Computed values

cobalt disilicide [No. 225], Arᵢ, Ar takes a site of Co and pushes that atom out, under 1 bar of Ar, if no compound forms by r2SCAN (remark: not checked against measurements) => log10 of the solubility in Ar atoms per host atom (100 °C) -109.0, log10 of the solubility in Ar atoms per host atom (400 °C) -63.2, log10 of the solubility in Ar atoms per host atom (800 °C) -42.0
iridium [No. 225], Arᵢ, under 1 bar of Ar, if no compound forms by r²SCAN+rVV10 on rescaled r²SCAN geometries (remark: not checked against measurements; the small cell strains the interstitial, raising its energy) => log10 of the solubility in Ar atoms per host atom (100 °C) -219.7, log10 of the solubility in Ar atoms per host atom (400 °C) -125.0, log10 of the solubility in Ar atoms per host atom (800 °C) -81.1
zirconium disilicide [No. 63], Arᵢ, Ar takes a site of Si and pushes that atom out, under 1 bar of Ar, if no compound forms by RPBE on rescaled r²SCAN geometries (remark: not checked against measurements) => log10 of the solubility in Ar atoms per host atom (100 °C) -120.5, log10 of the solubility in Ar atoms per host atom (400 °C) -69.7, log10 of the solubility in Ar atoms per host atom (800 °C) -46.2
cobalt aluminide [No. 221], Arᵢ, under 1 bar of Ar, if no compound forms by RPBE on rescaled r²SCAN geometries (remark: not checked against measurements; run without spin, though r2SCAN would give the crystal moments; the small cell strains the interstitial, raising its energy) => log10 of the solubility in Ar atoms per host atom (100 °C) -185.5, log10 of the solubility in Ar atoms per host atom (400 °C) -105.7, log10 of the solubility in Ar atoms per host atom (800 °C) -68.7